First-principles data

DD-RSH-CAM predicts that Sr on W's site in WO3 (P21/c) has a shortest Sr–O separation, defect charge +4 of 2.37 angstrom, an off-center displacement of Sr (charge state +4) of 0.42 angstrom, a shortest Sr–O separation, defect charge +2 of 2.31 angstrom, an off-center displacement of Sr (charge state +2) of 0.36 angstrom, a shortest Sr–O separation, defect charge 0 of 2.31 angstrom and an off-center displacement of Sr (charge state 0) of 0.33 angstrom.

HSE06-D3//r2SCAN+rVV10 gives CHF₃ on a-HfO₂ with 6.7 F per nm² (coverage 0.84 per nm², intact) (remark: not checked against measurements; one small patch, and a learned potential made the glass; the surface is metastable, as it has a lower form) an electronic adsorption energy ΔE_ads, exothermic negative of -0.54 eV.

ωB97M-V/SMD//B3LYP-D4 with no outer waters gives [Fe(C₂H₈N₂)(OH)(H₂O)₃]+ in aqueous media (distorted octahedral, quintet, ligand bound by 2 amine N; ligand, in any protonation state: ethylenediamine) an IAO partial charge of Fe of 1.37 e, an intrinsic atomic orbital charge on the ethylenediamine ligand of 0.21 e, an average net charge per water ligand from IAO population analysis of 0.07 e, an OH ligand charge (IAO) of -0.78 e, a highest IAO charge on any H atom of 0.426 e and a spin population on Fe of 3.75.

r²SCAN gives a Zn atom (neighbours O at 2.08, 2.09, 2.10 and 2.20 Å; H at 1.70 Å; nearest metal Zn at 2.82 Å; 1.7 Å from the defect) at interstitial H (charge -1; as H on metal; nearest metals Zn at 1.7 Å, Zn at 1.8 Å, Zn at 2.8 Å, Zn at 3.1 Å and In at 3.5 Å) in amorphous indium zinc oxide with an atomic In:Zn ratio of 1:1 (remark: not checked against measurements; a learned potential made the glass; usually not the lowest form at this charge; without the cell's charged background, about 0.2 eV higher per unit of positive charge; with the core hole its sign may differ) a Zn 1s binding energy shift in the initial-state approximation, relative to the Zn mean in the pristine film of 0.07 eV and an initial-state contribution to the Zn 1s binding energy shift, referenced to the same atom with no defect present of -0.37 eV.

r²SCAN gives F at a vacancy trap on the Nb sublattice of columbium carbide (Fm-3m) (F next to 5 Nb and 7 C, host C displaced off the lattice sites, including the vacancy's formation, F taken from F2 gas, removed Nb referred to the pure element) (remark: not checked against measurements; the defect's cell may have distorted, which slightly raises its energy) an E_sol (no ZPE) of 2.25 eV and a ZPE-corrected solution energy of 2.27 eV.

PBEsol on HSE06 geometries gives the point defect Be_Si in elemental silicon (charge -1, spin 1/2, about Cs symmetry) (remark: probably depends on the cell's size) a net unpaired spin on all beryllium atoms combined of 0.07 electrons and a net unpaired spin on all silicon atoms combined of 0.93 electrons.

RPBE on r2SCAN geometries gives Sc migration by the vacancy mechanism in NbN (P-6m2) (on Nb's site, paired with a vacancy of Nb) (remark: not checked against measurements) an E_b(solute–vacancy), with E_b > 0 for attraction of 0.53 eV.

ωB97M-V/SMD//B3LYP-D4 with no outer waters predicts that the [CrI(H₂O)₅]2+ cation in aqueous media (octahedral, quartet) has an IAO partial charge of Cr of 1.47 e, an IAO atomic charge of the iodine ligand of -0.50 e, an average net charge per water ligand from IAO population analysis of 0.21 e, a highest IAO charge on any H atom of 0.455 e and a spin population on Cr of 3.02.

r2SCAN+rVV10 predicts that the band of the O-H stretch of OH bonded to two Al (the lower in wavenumber of 2 such; one mode per cell) at the reacting site before the step O-H* + SiPh(OMe)3 → O-SiPh(OMe)2* + MeOH on hydroxylated α-Al2O3(0001), with 15.3 bridging OH per nm² (1.4 nm² cell) (remark: such values missed their lab check in r2SCAN+rVV10) has a vibrational frequency in the harmonic approximation of 3806 cm⁻¹, a fundamental frequency in the Morse oscillator model of 3619 cm⁻¹ and an ω_harm (D in place of H) of 2769 cm⁻¹.

r²SCAN predicts that niobium diffusion via vacancies in hafnium(III) nitride (Fm-3m) (on Hf's site, paired with a vacancy of Hf) (remark: this method missed its lab check) has an activation energy for diffusion with a frozen-in vacancy concentration of 4.53 eV.

r2SCAN+rVV10 gives 2H-MoSe₂ (space group P63/mmc) with C replacing 2.08% of the Se atoms (6.7×10²⁰ cm⁻³) (bulk layered crystal, periodic array of neutral dopants, at the undoped r2SCAN+rVV10 lattice) (remark: not checked against measurements) a mean Δa/a_0 (free cell) of -0.104 %, a Δc/c upon cell relaxation of -0.117 %, an in-plane lattice strain (⊥ c) on relaxing the cell of -0.098 %, a doping-induced linear strain coefficient β (ε = βN) of -1.55 Å3 and a calculated energy gap change attributable purely to doping-induced lattice strain of -0.004 eV.

ωB97X-D3(BJ) gives the gas-phase ligand exchange NbH3Cp2 + AlCl3 → NbH2Cp2Cl + AlHCl2 a r_Nb–Cl (new bond in product 1) of 2.50 angstrom, a Mayer bond order of the new Nb-Cl bond in the first product of 0.84, a net atomic charge of Nb in the first product by Hirshfeld partitioning of 0.50 e, an Al–H internuclear separation for the new bond in the second-listed product of 1.56 angstrom, a Mayer bond order of the new Al-H bond in the second product of 0.96 and a q(Al) (Hirshfeld, second product) of 0.54 e.